Computed values

BaMgPd2Zn2 (P-3m1), +1% biaxial strain in the (11-20) plane, other dimensions held by WC => density of states within about 0.2 eV of the Fermi energy 0.412 states/eV per atom, strain energy 1.736 meV atom⁻¹, average in-plane stress (tensile positive) 1.252 GPa